Computed values

AlH3 in Fd-3m; PET-OMat-S (machine-learned potential); shear modulus (Hill average) 31.84 GPa; Young's modulus (Hill average) 72.15 GPa; elastic constant C11 68.01 GPa; elastic constant C12 15.16 GPa; elastic constant C44 36.06 GPa
SiC in P63/mmc, neutral Si vacancy, 36-atom cell, Si-rich; PBE (remark: doubtful: it includes the strain energy of another functional's geometry); defect formation energy 2.07 eV
Ba2F2BrCl in P4mm, tetragonal, Se(Cl), on 1 of 4 sublattice sites; PBE (remark: doubtful: it includes the strain energy of another functional's geometry); substitution energy 3.16 eV
SnSi9 in Cm, monoclinic, neutral Va(Si) (site 6 of 9), supercell size: 30 atoms; r2SCAN (remark: doubtful: the moment doesn't fit the electron count, so bands are partly filled on this k-mesh); net spin moment of the cell 0.667 μB; largest spin moment on one atom 0.087 μB
α-lithium aluminum oxide in R-3m, rhombohedral; PBE; lattice constant a 2.830 Å; lattice constant c 14.36 Å; density 3.298 g/cm³; mean distance to the nearest neighbour 1.981 Å; shortest distance between two atoms 1.932 Å [observed: a = 2.799, c = 14.18 Å (α), density 3.41 g/cm³ (α)]
Bi2Ta3NbGe4Sb2 in I4mm, tetragonal; PET-OMat-S (machine-learned potential); energy of formation -0.09 eV per atom
Ge2Si3 in R3m, rhombohedral, B(Si) (site 5 of 6), with 16.7% boron; PBE; lattice constant a 3.818 Å; lattice constant c 47.31 Å; mean distance from the doped site to its 4 nearest neighbours 2.185 Å; change in volume per atom -7.842 %
Bi2Sb2SeTe5, 2D slab; LDA; ionization potential 5.22 eV
Mn2CuSn in Ama2, orthorhombic; rev-vdW-DF2; calculated band gap 0.00 eV
HfWCN in P31m, trigonal; optB86b-vdW; density of states within about 0.4 eV of the Fermi level 0.371 states/eV per atom
VMoN2 in P-6m2, neutral V vacancy, 32-atom cell, from the pure elements; PBEsol; defect formation energy 3.47 eV
HfWTe8 in P422; PW91; density of states within about 0.2 eV of the Fermi level 0.277 states/eV per atom
In2GaSb3 in Imm2, orthorhombic; PET-OMat-S (machine-learned potential); shear modulus (Hill average) 19.27 GPa; Young's modulus (Hill average) 49.35 GPa; Poisson's ratio (Hill average) 0.281; Vickers hardness (empirical estimate) 2.909 GPa; longitudinal speed of sound in a polycrystal 3.432 km/s; transverse speed of sound in a polycrystal 1.895 km/s
niobium disulphide (NbS2), neutral S(Nb) in a sheet, supercell size: 36 atoms; GFN1-xTB (tight binding); density of states within about 0.4 eV of the Fermi level 0.767 states/eV per atom
Zn2SSe in P3m1, Li substituting for Zn (next to 3 S and 1 Se), 12.5% Li; PBE; lattice constant a 3.915 Å; lattice constant c 6.536 Å; mean distance from the doped site to its 4 nearest neighbours 2.422 Å; change in volume per atom -0.441 %
SiGeCOS in Cc, monoclinic; LDA (remark: doubtful: it includes the strain energy of another functional's geometry); energy of formation -0.59 eV per atom
In3AlN4 in P3m1, trigonal, C(N) (site 3 of 4), with 6.25% carbon; PBEsol; lattice constant a 3.420 Å; lattice constant c 11.27 Å; mean distance from the doped site to its 4 nearest neighbours 2.142 Å; change in volume per atom 0.378 %
MnP-type palladium monosilicide in Pnma, orthorhombic, (0 0 1) facet, 6.2 Å thick film; PBE; surface energy 1.50 J/m²
AgCuPdSn in Pmn21; PBEsol; volume 15.9 Å³ per atom
PtZnO2 in P4/nmm, tetragonal, 2D slab, 1-layer slab; HSE06@PBE; ionization potential 6.71 eV
SnPtSSe3 in Pm, monoclinic; MACE-MPA-0+D3(BJ) (machine-learned potential); shear modulus (Hill average) 21.12 GPa; Young's modulus (Hill average) 54.40 GPa; Poisson's ratio (Hill average) 0.288
CoNiSi2 in P21, monoclinic, (0 0 1) facet, 13.4 Å thick film; r2SCAN; work function 4.82 eV
α-cristobalite silicon dioxide, (0 0 1) facet, 5.2 Å thick film; HSE06@PBE; calculated band gap 5.16 eV [observed: bulk SiO2 (phase not stated): band gap 9.0 eV (indirect)]
Sc2AlN3 in P2/m, C substituting for N (site 2 of 4), 16.7% C; rSCAN; calculated gap between filled and empty levels 0.000 eV